{"formula": "B2FeW2", "sg": "Immm, #71", "xc": "r²SCAN", "density of states within about 0.4 eV of the Fermi energy [states/eV per atom]": 0.547}
{"formula": "NaGa4", "sg": "I4/mmm", "xc": "GGA-PBE", "density of states within about 0.4 eV of the Fermi energy [states/eV per atom]": 0.231}
{"formula": "ordered PtS0.75Se0.75Te0.5", "sg": "Pm, #6", "case": "neutral Se monovacancy (site 3 of 3), 24-atom cell", "xc": "vdW-DF-cx", "density of states within about 0.4 eV of the Fermi energy [states/eV per atom]": 0.289}
{"formula": "Fe2Ni3Zn", "sg": "Pmmm", "case": "neutral Fe-on-Ni antisite (next to 4 Fe, 4 Ni and 4 Zn), 36-atom cell", "xc": "GGA-PBEsol", "density of states within about 0.4 eV of the Fermi energy [states/eV per atom]": 0.796, "near-EF spin polarization [%]": -31.90, "total spin moment per cell [μ_B]": 39.66, "highest spin magnetic moment among all atomic sites [μ_B]": 2.484}
{"formula": "GePd6Si2", "sg": "P31m, #157", "case": "Li substituting for Pd (11-fold site), 1 in 18", "xc": "GGA-PBE", "density of states within about 0.4 eV of the Fermi energy [states/eV per atom]": 0.183}
{"formula": "carborundum", "sg": "Pmma, #51", "xc": "WC", "density of states within about 0.4 eV of the Fermi energy [states/eV per atom]": 0.147}
{"formula": "Al4CoRhRu2", "sg": "Cmmm, #65", "xc": "GGA-PBEsol", "density of states within about 0.4 eV of the Fermi energy [states/eV per atom]": 0.489}
{"formula": "HfTi7Si8", "sg": "Pm", "case": "Al substituting for Si (site 8 of 8), 12.5% Al", "xc": "GGA-PBEsol", "density of states within about 0.4 eV of the Fermi energy [states/eV per atom]": 0.423}
{"formula": "S3TaTeW", "sg": "P3m1, #156", "xc": "LDA (VWN)", "density of states within about 0.4 eV of the Fermi energy [states/eV per atom]": 0.391}
{"formula": "Co2NiSi6", "sg": "P-3m1", "case": "Al substituting for Co, 25% Al", "xc": "PW91", "density of states within about 0.4 eV of the Fermi energy [states/eV per atom]": 0.247}
{"formula": "Hf2InLiRh4", "sg": "R-3m, #166", "case": "neutral Rh monovacancy (next to 4 Hf, 1 In, 3 Li and 6 Rh), 32-atom cell", "xc": "RPBE", "density of states within about 0.4 eV of the Fermi energy [states/eV per atom]": 0.390}
{"formula": "ordered Sn0.25Ge0.375Si0.375", "sg": "P1, #1", "case": "Sb substituting for Ge (site 2 of 6), 1 in 12", "xc": "GGA-PBEsol", "density of states within about 0.4 eV of the Fermi energy [states/eV per atom]": 0.130}